DFT results

PBEsol gives ordered Cd0.5Zn0.5SnSb2 [I-4, No. 82] (under an applied pressure of 4.5 GPa) a V/N of 30.0 Å³ per atom.